Calculated properties

We ran DFT-HSE06 on AlO$_{3}$Ti [Pnma, no. 62] (+3% axial strain in the [010] direction) and found that its maximum local spin moment is 0.912 μ_B.

When AlHfPt$_{2}$ [Fm$\bar{3}$m, no. 225] is calculated with DFT-r2SCAN, the density of states within about 0.2 eV of the Fermi energy is 0.492 states/eV per atom and the average Fermi velocity is 6.920 10⁵ m/s.

When C$_{8}$H$_{9}$NOTe [P$\bar{1}$, no. 2] (1.5 GPa) is calculated with rVV10 (remark: doubtful), the hole effective mass m$_{h}$* harmonically averaged over directions is 2.783 m_e.

When AuCdSb [P2$_{1}$3, no. 198] is calculated with DFT-r2SCAN, the density of states within about 0.4 eV of the Fermi energy is 0.387 states/eV per atom.

When C$_{10}$H$_{4}$N$_{2}$S$_{2}$ [P$\bar{1}$, no. 2] ((010) biaxial strain, ε = -1%) is calculated with DD-r2SCANH, the calculated direct band gap is 4.037 eV.

When AlSr$_{2}$Zn$_{3}$ [P$\bar{6}$m2, no. 187] ((11$\bar{2}$0) biaxial strain, ε = +2%) is calculated with DFT-r2SCAN, the calculated band-gap energy is 0.00 eV.

We ran DFT-r2SCAN on PdNi7Si8 [Cm] (+2% biaxial strain in the (010) plane, other dimensions held) and found that its density of states within about 0.4 eV of the Fermi energy is 0.293 states/eV per atom, its E$_{strain}$ is 10.84 meV atom⁻¹ and its average in-plane stress (tensile positive) is 6.777 GPa.

In the lab, AgAlTe2 (chalcopyrite, I-42d) at ambient pressure shows a band gap of 2.2 eV. When chalcopyrite silver aluminum ditelluride (1.5 GPa) is calculated with DD-r2SCANH, the calculated band-gap energy is 2.40 eV.

We ran DFT-PBEsol on CuInO$_{6}$Si$_{2}$ [R3, no. 146] and found that its calculated direct band gap is 0.482 eV.

When Pd$_{7}$W [Fm$\bar{3}$m, no. 225] is calculated with EAM (force field), the polycrystalline longitudinal elastic wave velocity v$_{l}$ is 4.174 km s⁻¹, the isotropic aggregate V$_{S}$ is 1.773 km s⁻¹ and the θ$_{D}$ from the mean sound velocity is 240.8 K.

When Sr2Mg2ZnIn3Si4 [Cm] is calculated with PET-OMat-S (machine-learned potential), the formation energy is -0.14 eV/atom.

We ran DFT-HSE06 on InLaS$_{2}$ [R$\bar{3}$m, no. 166] ((0001) biaxial strain, ε$_{∥}$ = +3%, ε$_{⊥}$ = 0) and found that its mean nearest-neighbour distance is 3.043 Å, its shortest S–neighbor distance in the first coordination shell is 2.935 Å and its longest S–X distance (X = first-shell neighbor) is 3.365 Å.